Calculated properties

Cobalt at the aluminum position (Co_Al) in α-alumina (charge +1, spin 1/2, about C3 symmetry, nucleus: Al with 6 O at 1.84 to 2.04 Å, 3.57 Å from the atom with the most spin, mean of 3 alike) was studied in DD-PBE0 on HSE06 geometries, where its ²⁷Al quadrupolar coupling constant equals 3.50 MHz and its Voronoi spin population of the atom equals 0.001 electrons.
Within PBEsol on HSE06 geometries, Hg on Al's site in wurtzite AlN (P63mc) (charge +1, spin 1, about Cs symmetry, nucleus: Al with 4 N at 1.87 to 1.90 Å, 3.84 Å from the atom with the most spin, mean of 2 alike) is found to have a ²⁷Al quadrupolar coupling constant of -2.92 MHz and a Voronoi spin population of the atom of 0.006 electrons.